First-principles data

We ran HSE06 hybrid DFT on Ge substituting for S (site 1 of 3) in monoclinic Ga2S3 [Cc] (1 in 24) and found that its calculated HOMO-LUMO gap is 1.481 eV.

We ran DFT (PBEsol) on the (10-10) surface of Zr3CoNi2Al3 [P-62m] (11.7 Å film) and found that its E_vac − E_F is 3.79 eV.

When Ti3AsN [Cmcm] is calculated with DFT (PBEsol), the average DOS within approximately ±0.4 eV of the Fermi level is 0.532 states/eV per atom.

When substitutional vanadium on the tantalum site (site 2 of 2) in Ta2WMoSe8 [P3m1] (1/6 substitution) is calculated with rVV10, the a is 3.420 Å, the lattice parameter c is 26.12 Å, the mean distance between the dopant and its 6 nearest neighbours is 2.561 Å and the volumetric strain based on volume per atom is -0.484 %.